- AgHgCdCl5 in C2/c: r²SCAN+rVV10 average QTAIM charge of Ag 0.63 e, average QTAIM charge of Hg 0.91 e, average QTAIM charge of Cd 1.23 e, average QTAIM charge of Cl -0.55 e
- Ga$_5$CoU in P4/mmm, No. 123: r²SCAN average QTAIM charge of U 1.20 e, average QTAIM charge of Co -0.51 e, average QTAIM charge of Ga -0.14 e
- C$_{10}$H$_{10}$CrO$_5$S in P-1, No. 2: r²SCAN+rVV10 average QTAIM charge of Cr 1.28 e, average QTAIM charge of H 0.04 e, average QTAIM charge of C 0.41 e, average QTAIM charge of O -1.21 e, average QTAIM charge of S 0.26 e
- Zn$_2$Pd$_3$Sr in P6/mmm, No. 191: r²SCAN average QTAIM charge of Sr 1.41 e, average QTAIM charge of Pd -0.63 e, average QTAIM charge of Zn 0.24 e
- In$_2$Cu$_3$Pt$_3$ in Pmmm, No. 47: r²SCAN average QTAIM charge of Pt -0.74 e, average QTAIM charge of Cu 0.17 e, average QTAIM charge of In 0.84 e
- Y$_2$LaSrSe$_4$ in P2/m, No. 10: r²SCAN+rVV10 average QTAIM charge of Sr 1.39 e, average QTAIM charge of La 1.48 e, average QTAIM charge of Y 1.75 e, average QTAIM charge of Se -1.59 e
- C25H24AgN8O3P in P1, triclinic: r²SCAN+rVV10 average QTAIM charge of Ag 0.49 e, average QTAIM charge of C 0.14 e, average QTAIM charge of P 1.85 e, average QTAIM charge of O -0.59 e, average QTAIM charge of N -0.79 e, average QTAIM charge of H 0.10 e
- MnCa$_2$Te$_3$ in Cmcm, No. 63: r²SCAN+rVV10 average QTAIM charge of Ca 1.48 e, average QTAIM charge of Mn 0.84 e, average QTAIM charge of Te -1.27 e
- Ga$_2$CuTi$_3$ in Cmmm, No. 65: r²SCAN average QTAIM charge of Ti 1.05 e, average QTAIM charge of Cu -1.05 e, average QTAIM charge of Ga -1.05 e
- Mn$_2$K$_2$Si$_3$O$_9$ in Pc, No. 7: r²SCAN+U average QTAIM charge of K 0.87 e, average QTAIM charge of Mn 1.55 e, average QTAIM charge of Si 3.32 e, average QTAIM charge of O -1.64 e
- Cu$_4$Ni$_5$ in I4/mmm, No. 139: r²SCAN average QTAIM charge of Ni -0.02 e, average QTAIM charge of Cu 0.03 e
- BaNbS3 in Pm-3m: r²SCAN average QTAIM charge of Ba 1.56 e, average QTAIM charge of Nb 1.91 e, average QTAIM charge of S -1.16 e
- RhLaSb$_2$ in P4/nmm, No. 129: r²SCAN+rVV10 average QTAIM charge of La 1.51 e, average QTAIM charge of Rh -0.66 e, average QTAIM charge of Sb -0.43 e
- Ra2OBrF in P3m1: r²SCAN+rVV10 average QTAIM charge of Ra 1.59 e, average QTAIM charge of O -1.49 e, average QTAIM charge of Br -0.82 e, average QTAIM charge of F -0.87 e
- C$_{26}$H$_{26}$F$_6$N$_8$O$_6$Si in P-1, No. 2: r²SCAN+rVV10 average QTAIM charge of Si 3.41 e, average QTAIM charge of C 0.32 e, average QTAIM charge of O -0.77 e, average QTAIM charge of N -0.91 e, average QTAIM charge of H 0.21 e, average QTAIM charge of F -0.87 e
- C$_5$H$_8$O$_3$ in C2/c, No. 15: r²SCAN+rVV10 average QTAIM charge of C 0.63 e, average QTAIM charge of H 0.05 e, average QTAIM charge of O -1.18 e
- TeS2 in Pbcn: r²SCAN+rVV10 average QTAIM charge of Te 1.29 e, average QTAIM charge of S -0.64 e
- Sr4Ca3Ag in P4/mmm: r²SCAN average QTAIM charge of Sr 0.94 e, average QTAIM charge of Ca -0.65 e, average QTAIM charge of Ag -1.73 e
- Zn$_3$Cu$_6$Ge in P2$_1$/m, No. 11: r²SCAN average QTAIM charge of Cu -0.07 e, average QTAIM charge of Zn 0.17 e, average QTAIM charge of Ge -0.10 e
- KBBr$_3$ in P2$_1$/c, No. 14: r²SCAN+rVV10 average QTAIM charge of K 0.86 e, average QTAIM charge of B 1.05 e, average QTAIM charge of Br -0.63 e
- double perovskite IrCuSr$_2$O$_6$: r²SCAN+U average QTAIM charge of Sr 1.64 e, average QTAIM charge of Cu 1.28 e, average QTAIM charge of Ir 2.23 e, average QTAIM charge of O -1.13 e
- Bi$_4$HfYCa$_2$ in P2/m, No. 10: r²SCAN+rVV10 average QTAIM charge of Ca 1.39 e, average QTAIM charge of Y 1.67 e, average QTAIM charge of Hf 1.57 e, average QTAIM charge of Bi -1.51 e
- SnPd$_2$Sb in P-6m2, No. 187: r²SCAN average QTAIM charge of Pd -0.52 e, average QTAIM charge of Sn 0.67 e, average QTAIM charge of Sb 0.37 e
- Sn$_2$GeTe$_3$ in P-3m1, No. 164: r²SCAN+rVV10 average QTAIM charge of Sn 0.68 e, average QTAIM charge of Ge 0.44 e, average QTAIM charge of Te -0.60 e